Simulation summary

La2SbTe (Imma) by PBEsol => formation enthalpy -1.46 eV/atom